DFT results

Within r²SCAN with spin–orbit coupling, holes in AsO5V (Pnma) is found to have a thermopower S with 1e+18 carriers/cm³ at 600 K of 786 μV K⁻¹, a thermopower S with 1e+19 carriers/cm³ at 600 K of 587 μV K⁻¹, a thermopower S with 1e+20 carriers/cm³ at 600 K of 389 μV K⁻¹ and a thermopower S with 1e+21 carriers/cm³ at 600 K of 192 μV K⁻¹.
Holes in AsBBa3O3 (P63/mmc) was studied in HSE06 with spin–orbit coupling, where its thermopower S with 1e+18 carriers/cm³ at 600 K equals 688 μV K⁻¹, its thermopower S with 1e+19 carriers/cm³ at 600 K equals 490 μV K⁻¹, its thermopower S with 1e+20 carriers/cm³ at 600 K equals 291 μV K⁻¹ and its thermopower S with 1e+21 carriers/cm³ at 600 K equals 87 μV K⁻¹.
Within r²SCAN with spin–orbit coupling, holes in SnSe2 (R-3m) (remark: The undoped crystal's own electrons and holes change the coefficient by 10 μV/K or more up to 10¹⁹ per cm³ at 600 K and up to 10²⁰ at 900 K, and the second set's often at heavier doping and lower temperature too. Those values, of which some even have their sign reversed, hang on the gap, and on giving electrons and holes the same relaxation time. r2SCAN usually makes a gap too narrow. HSE06 gives these bands a gap of 0.95 eV) is found to have a thermopower S with 1e+18 carriers/cm³ at 600 K of 168 μV K⁻¹, a thermopower S with 1e+19 carriers/cm³ at 600 K of 574 μV K⁻¹, a thermopower S with 1e+20 carriers/cm³ at 600 K of 396 μV K⁻¹ and a thermopower S with 1e+21 carriers/cm³ at 600 K of 201 μV K⁻¹.
Within HSE06 with spin–orbit coupling, electrons in BaSeO4 (Pnma) is found to have a thermopower S with 1e+18 carriers/cm³ at 600 K of -499 μV K⁻¹, a thermopower S with 1e+19 carriers/cm³ at 600 K of -304 μV K⁻¹ and a thermopower S with 1e+20 carriers/cm³ at 600 K of -129 μV K⁻¹.
Within r²SCAN with spin–orbit coupling, electrons in NiPt2Se6 (C2/m) (remark: The undoped crystal's own electrons and holes change the coefficient by 10 μV/K or more up to 10²⁰ per cm³ at 300 K, up to 10²¹ at 600 K and up to 10²¹ at 900 K, and the second set's often at heavier doping and lower temperature too. Those values hang on the overlap, and on giving electrons and holes the same relaxation time. r2SCAN can close a real gap. HSE06 gives these bands a gap of 0.11 eV) is found to have a thermopower S with 1e+18 carriers/cm³ at 600 K of -72 μV K⁻¹, a thermopower S with 1e+19 carriers/cm³ at 600 K of -74 μV K⁻¹, a thermopower S with 1e+20 carriers/cm³ at 600 K of -88 μV K⁻¹ and a thermopower S with 1e+21 carriers/cm³ at 600 K of -97 μV K⁻¹.
Holes in LaO7TaY2 (Cmcm) was studied in HSE06 with spin–orbit coupling, where its thermopower S with 1e+18 carriers/cm³ at 600 K equals 673 μV K⁻¹, its thermopower S with 1e+19 carriers/cm³ at 600 K equals 475 μV K⁻¹, its thermopower S with 1e+20 carriers/cm³ at 600 K equals 281 μV K⁻¹ and its thermopower S with 1e+21 carriers/cm³ at 600 K equals 118 μV K⁻¹.
Within HSE06 with spin–orbit coupling, holes in BaCu2F2S2Sr (P4mm) is found to have a thermopower S with 1e+18 carriers/cm³ at 600 K of 701 μV K⁻¹, a thermopower S with 1e+19 carriers/cm³ at 600 K of 502 μV K⁻¹, a thermopower S with 1e+20 carriers/cm³ at 600 K of 304 μV K⁻¹ and a thermopower S with 1e+21 carriers/cm³ at 600 K of 110 μV K⁻¹.
Within r²SCAN with spin–orbit coupling, electrons in BaAg2GeSe2S2 (C2) (remark: The undoped crystal's own electrons and holes change the coefficient by 10 μV/K or more up to 10¹⁸ per cm³ at 900 K, and the second set's often at heavier doping and lower temperature too. Those values hang on the gap, and on giving electrons and holes the same relaxation time. r2SCAN usually makes a gap too narrow. HSE06 gives these bands a gap of 1.29 eV) is found to have a thermopower S with 1e+18 carriers/cm³ at 600 K of -520 μV K⁻¹, a thermopower S with 1e+19 carriers/cm³ at 600 K of -324 μV K⁻¹, a thermopower S with 1e+20 carriers/cm³ at 600 K of -146 μV K⁻¹ and a thermopower S with 1e+21 carriers/cm³ at 600 K of -59 μV K⁻¹.
Holes in O5Sc2Si (I41/amd) was studied in r²SCAN with spin–orbit coupling, where its thermopower S with 1e+18 carriers/cm³ at 600 K equals 802 μV K⁻¹, its thermopower S with 1e+19 carriers/cm³ at 600 K equals 604 μV K⁻¹, its thermopower S with 1e+20 carriers/cm³ at 600 K equals 406 μV K⁻¹ and its thermopower S with 1e+21 carriers/cm³ at 600 K equals 215 μV K⁻¹.
Within r²SCAN with spin–orbit coupling, electrons in ordered Cd0.5Zn0.5Te (I-42d) is found to have a thermopower S with 1e+18 carriers/cm³ at 600 K of -295 μV K⁻¹ and a thermopower S with 1e+19 carriers/cm³ at 600 K of -126 μV K⁻¹.
Within r²SCAN with spin–orbit coupling, electrons in BaBi2F8 (C2/m) is found to have a thermopower S with 1e+18 carriers/cm³ at 600 K of -768 μV K⁻¹, a thermopower S with 1e+19 carriers/cm³ at 600 K of -570 μV K⁻¹, a thermopower S with 1e+20 carriers/cm³ at 600 K of -371 μV K⁻¹ and a thermopower S with 1e+21 carriers/cm³ at 600 K of -173 μV K⁻¹.
Within HSE06 with spin–orbit coupling, holes in CuInSiTe4 (I-4) is found to have a thermopower S with 1e+18 carriers/cm³ at 600 K of 553 μV K⁻¹, a thermopower S with 1e+19 carriers/cm³ at 600 K of 363 μV K⁻¹, a thermopower S with 1e+20 carriers/cm³ at 600 K of 209 μV K⁻¹ and a thermopower S with 1e+21 carriers/cm³ at 600 K of 94 μV K⁻¹.
Electrons in As4CdGa2Sn (I-42m) was studied in r²SCAN with spin–orbit coupling (remark: The undoped crystal's own electrons and holes change the coefficient by 10 μV/K or more up to 10¹⁸ per cm³ at 600 K and up to 10¹⁸ at 900 K, and the second set's often at heavier doping and lower temperature too. Those values hang on the gap, and on giving electrons and holes the same relaxation time. r2SCAN usually makes a gap too narrow. HSE06 gives these bands a gap of 0.57 eV), where its thermopower S with 1e+18 carriers/cm³ at 600 K equals -151 μV K⁻¹ and its thermopower S with 1e+19 carriers/cm³ at 600 K equals -71 μV K⁻¹.
Electrons in AlF5K2 (P4/mmm) was studied in r²SCAN with spin–orbit coupling, where its thermopower S with 1e+18 carriers/cm³ at 600 K equals -527 μV K⁻¹, its thermopower S with 1e+19 carriers/cm³ at 600 K equals -331 μV K⁻¹ and its thermopower S with 1e+20 carriers/cm³ at 600 K equals -149 μV K⁻¹.
Within r²SCAN with spin–orbit coupling, electrons in AgAsCaO4 (Cmcm) is found to have a thermopower S with 1e+18 carriers/cm³ at 600 K of -463 μV K⁻¹, a thermopower S with 1e+19 carriers/cm³ at 600 K of -268 μV K⁻¹ and a thermopower S with 1e+20 carriers/cm³ at 600 K of -103 μV K⁻¹.
Within r²SCAN with spin–orbit coupling, holes in HfO6PtSr2 (C2/m) is found to have a thermopower S with 1e+18 carriers/cm³ at 600 K of 806 μV K⁻¹, a thermopower S with 1e+19 carriers/cm³ at 600 K of 608 μV K⁻¹, a thermopower S with 1e+20 carriers/cm³ at 600 K of 410 μV K⁻¹ and a thermopower S with 1e+21 carriers/cm³ at 600 K of 212 μV K⁻¹.
Within r²SCAN with spin–orbit coupling, holes in orthorhombic SiP (Cmc21) is found to have a thermopower S with 1e+18 carriers/cm³ at 600 K of 637 μV K⁻¹, a thermopower S with 1e+19 carriers/cm³ at 600 K of 439 μV K⁻¹, a thermopower S with 1e+20 carriers/cm³ at 600 K of 246 μV K⁻¹ and a thermopower S with 1e+21 carriers/cm³ at 600 K of 85 μV K⁻¹.
Within r²SCAN with spin–orbit coupling, electrons in Bi3NbO7 (C2221) is found to have a thermopower S with 1e+18 carriers/cm³ at 600 K of -649 μV K⁻¹, a thermopower S with 1e+19 carriers/cm³ at 600 K of -452 μV K⁻¹, a thermopower S with 1e+20 carriers/cm³ at 600 K of -268 μV K⁻¹ and a thermopower S with 1e+21 carriers/cm³ at 600 K of -120 μV K⁻¹.
Within r²SCAN with spin–orbit coupling, holes in Ba2NO3P (Pnma) is found to have a thermopower S with 1e+18 carriers/cm³ at 600 K of 727 μV K⁻¹, a thermopower S with 1e+19 carriers/cm³ at 600 K of 529 μV K⁻¹, a thermopower S with 1e+20 carriers/cm³ at 600 K of 332 μV K⁻¹ and a thermopower S with 1e+21 carriers/cm³ at 600 K of 145 μV K⁻¹.
Within r²SCAN with spin–orbit coupling, electrons in SrBiO2(NO3) (Cm) is found to have a thermopower S with 1e+18 carriers/cm³ at 600 K of -724 μV K⁻¹, a thermopower S with 1e+19 carriers/cm³ at 600 K of -526 μV K⁻¹, a thermopower S with 1e+20 carriers/cm³ at 600 K of -329 μV K⁻¹ and a thermopower S with 1e+21 carriers/cm³ at 600 K of -141 μV K⁻¹.
Within HSE06 with spin–orbit coupling, holes in BaO6V2 (C2/m) (remark: The holes are so heavy that they may hop rather than move in bands, which the calculation assumes) is found to have a thermopower S with 1e+18 carriers/cm³ at 600 K of 866 μV K⁻¹, a thermopower S with 1e+19 carriers/cm³ at 600 K of 668 μV K⁻¹, a thermopower S with 1e+20 carriers/cm³ at 600 K of 469 μV K⁻¹ and a thermopower S with 1e+21 carriers/cm³ at 600 K of 271 μV K⁻¹.
Within HSE06 with spin–orbit coupling, holes in KC3O5N4H (P-1) (remark: The holes are so heavy that they may hop rather than move in bands, which the calculation assumes) is found to have a thermopower S with 1e+18 carriers/cm³ at 600 K of 820 μV K⁻¹, a thermopower S with 1e+19 carriers/cm³ at 600 K of 622 μV K⁻¹, a thermopower S with 1e+20 carriers/cm³ at 600 K of 424 μV K⁻¹ and a thermopower S with 1e+21 carriers/cm³ at 600 K of 224 μV K⁻¹.
Within r²SCAN with spin–orbit coupling, electrons in BaAgInSe3 (P21/m) (remark: The undoped crystal's own electrons and holes change the coefficient by 10 μV/K or more up to 10¹⁸ per cm³ at 900 K, and the second set's often at heavier doping and lower temperature too. Those values hang on the gap, and on giving electrons and holes the same relaxation time. r2SCAN usually makes a gap too narrow. HSE06 gives these bands a gap of 1.30 eV) is found to have a thermopower S with 1e+18 carriers/cm³ at 600 K of -405 μV K⁻¹, a thermopower S with 1e+19 carriers/cm³ at 600 K of -227 μV K⁻¹, a thermopower S with 1e+20 carriers/cm³ at 600 K of -134 μV K⁻¹ and a thermopower S with 1e+21 carriers/cm³ at 600 K of -75 μV K⁻¹.
Electrons in Ca3Ge2P4 (P21/c) was studied in r²SCAN with spin–orbit coupling (remark: The undoped crystal's own electrons and holes change the coefficient by 10 μV/K or more up to 10¹⁸ per cm³ at 900 K, and the second set's often at heavier doping and lower temperature too. Those values hang on the gap, and on giving electrons and holes the same relaxation time. r2SCAN usually makes a gap too narrow. HSE06 gives these bands a gap of 1.37 eV), where its thermopower S with 1e+18 carriers/cm³ at 600 K equals -619 μV K⁻¹, its thermopower S with 1e+19 carriers/cm³ at 600 K equals -421 μV K⁻¹, its thermopower S with 1e+20 carriers/cm³ at 600 K equals -231 μV K⁻¹ and its thermopower S with 1e+21 carriers/cm³ at 600 K equals -70 μV K⁻¹.
Within HSE06 with spin–orbit coupling, holes in Cu3AsO4 (P-43m) is found to have a thermopower S with 1e+18 carriers/cm³ at 600 K of -222 μV K⁻¹, a thermopower S with 1e+19 carriers/cm³ at 600 K of 54 μV K⁻¹, a thermopower S with 1e+20 carriers/cm³ at 600 K of 385 μV K⁻¹ and a thermopower S with 1e+21 carriers/cm³ at 600 K of 204 μV K⁻¹.
Holes in MgN2Zr (I41/amd) was studied in r²SCAN with spin–orbit coupling (remark: The undoped crystal's own electrons and holes change the coefficient by 10 μV/K or more up to 10¹⁸ per cm³ at 900 K, and the second set's often at heavier doping and lower temperature too. Those values hang on the gap, and on giving electrons and holes the same relaxation time. r2SCAN usually makes a gap too narrow. HSE06 gives these bands a gap of 1.57 eV), where its thermopower S with 1e+18 carriers/cm³ at 600 K equals 636 μV K⁻¹, its thermopower S with 1e+19 carriers/cm³ at 600 K equals 439 μV K⁻¹, its thermopower S with 1e+20 carriers/cm³ at 600 K equals 251 μV K⁻¹ and its thermopower S with 1e+21 carriers/cm³ at 600 K equals 104 μV K⁻¹.
Within HSE06 with spin–orbit coupling, electrons in orthorhombic antiperovskite Ca3OSi (Pnma) is found to have a thermopower S with 1e+18 carriers/cm³ at 600 K of -459 μV K⁻¹, a thermopower S with 1e+19 carriers/cm³ at 600 K of -270 μV K⁻¹ and a thermopower S with 1e+20 carriers/cm³ at 600 K of -112 μV K⁻¹.
Within HSE06 with spin–orbit coupling, holes in GeOSe2Sr (P212121) is found to have a thermopower S with 1e+18 carriers/cm³ at 600 K of 629 μV K⁻¹, a thermopower S with 1e+19 carriers/cm³ at 600 K of 432 μV K⁻¹, a thermopower S with 1e+20 carriers/cm³ at 600 K of 244 μV K⁻¹ and a thermopower S with 1e+21 carriers/cm³ at 600 K of 106 μV K⁻¹.
Within HSE06 with spin–orbit coupling, holes in Be2MgP2 (P-3m1) is found to have a thermopower S with 1e+18 carriers/cm³ at 600 K of 592 μV K⁻¹, a thermopower S with 1e+19 carriers/cm³ at 600 K of 395 μV K⁻¹, a thermopower S with 1e+20 carriers/cm³ at 600 K of 208 μV K⁻¹ and a thermopower S with 1e+21 carriers/cm³ at 600 K of 74 μV K⁻¹.
Within HSE06 with spin–orbit coupling, electrons in wadeite (K2O9Si3Zr) is found to have a thermopower S with 1e+18 carriers/cm³ at 600 K of -515 μV K⁻¹, a thermopower S with 1e+19 carriers/cm³ at 600 K of -319 μV K⁻¹, a thermopower S with 1e+20 carriers/cm³ at 600 K of -148 μV K⁻¹ and a thermopower S with 1e+21 carriers/cm³ at 600 K of -87 μV K⁻¹.
Within r²SCAN with spin–orbit coupling, electrons in NbO8ScSi2 (I-4m2) is found to have a thermopower S with 1e+18 carriers/cm³ at 600 K of -784 μV K⁻¹, a thermopower S with 1e+19 carriers/cm³ at 600 K of -585 μV K⁻¹, a thermopower S with 1e+20 carriers/cm³ at 600 K of -387 μV K⁻¹ and a thermopower S with 1e+21 carriers/cm³ at 600 K of -193 μV K⁻¹.
Holes in tetragonal PtS was studied in r²SCAN with spin–orbit coupling (remark: The undoped crystal's own electrons and holes change the coefficient by 10 μV/K or more up to 10¹⁸ per cm³ at 600 K and up to 10¹⁹ at 900 K, and the second set's often at heavier doping and lower temperature too. Those values, of which some even have their sign reversed, hang on the gap, and on giving electrons and holes the same relaxation time. r2SCAN usually makes a gap too narrow. HSE06 gives these bands a gap of 1.48 eV), where its thermopower S with 1e+18 carriers/cm³ at 600 K equals 616 μV K⁻¹, its thermopower S with 1e+19 carriers/cm³ at 600 K equals 455 μV K⁻¹, its thermopower S with 1e+20 carriers/cm³ at 600 K equals 276 μV K⁻¹ and its thermopower S with 1e+21 carriers/cm³ at 600 K equals 139 μV K⁻¹.